Simulation summary

When CuSiO3 [#11] is calculated with r²SCAN+U, the maximum on-site magnetic moment is 0.72 Bohr magnetons, the magnetisation μ0M is 0.00 T and the energy gain of the FM state over the most stable alternative spin configuration is -3 meV per magnetic atom. We ran r²SCAN+rVV10 on ZnFeAl2Te6 [#1] and found that its volume per atom is 28.4 Å³ per atom. When LiGaI4 [#14] is calculated with r²SCAN+rVV10, the heat of formation is -0.84 eV atom⁻¹. We ran spin-polarised G0W0 from HSE06 (with r²SCAN+U's spin-orbit coupling added) on HgNi3XeO8 [#166] (start: HSE06) and found that its G0W0(HSE06) quasiparticle gap including SOC is 3.49 eV, its energy separation between spin-up and spin-down conduction band minima from one-shot GW on HSE06 with spin-orbit interaction is 0.00 eV and its energy of the lowest unoccupied d state above the CBM (G0W0 on HSE06, with SOC) is 1.98 eV. When Mg5Nb3O12 [#161] is calculated with GGA-PBEsol, the magnetization M is 0.05 μB per atom. When ScFe3Rh4 [Im-3m] is calculated with r²SCAN, the magnetization M is 1.64 μB per atom. When Ti3Mn2C [R32] is calculated with r²SCAN, the shear elastic modulus is 73 GPa and the modulus of elasticity is 184 GPa. We ran r²SCAN on Zr6SnSi2 [#189] and found that its mass density is 6.34 g cm⁻³, its signed distance to the hull of all other phases (positive above) is 144 meV per atom, its crystal binding energy relative to isolated atoms is 5.80 eV atom⁻¹ and its DOS at the Fermi level is 0.60 per eV per atom.